Calculated properties

crystal & system & theory & remark & result \\
\hline
atomistic model 2 of SiO2 on the (110) surface of silicon & Si atom (bonded to 4 O at 1.61 to 1.65 Å; 4.7 Å from the defect's centre; 4.1 Å into the amorphous SiO2 from the interface) at a Si dangling bond (backed by three O) (charge 0; spin moment 1 μB; 3.5 Å into the amorphous SiO2 from the interface) in a stack & PBEsol ΔSCF on HSE06 geometries & atoms' shifts narrowly missed their lab check; one small model of the interface; the mean of any spin-split line; the frozen core made Si's shifts 12% too large in test molecules; includes this model's interface dipole & core-level Si 2p binding-energy shift (relative to the mean line inside the Si without the defect) 3.91 eV \\
4H-SiC with SiO2 films on its polar faces (model 3) & Si atom (bonded to 4 C at 1.88 to 1.89 Å; 6.4 Å into the 4H-SiC from the interface at the C face (000-1) of 4H-SiC) in a stack & HSE06 ΔSCF & atoms' shifts narrowly missed their lab check; one small model of the interface; the frozen core made Si's shifts 12% too large in test molecules & core-level Si 2p binding-energy shift (relative to the mean line inside the 4H-SiC) 0.00 eV \\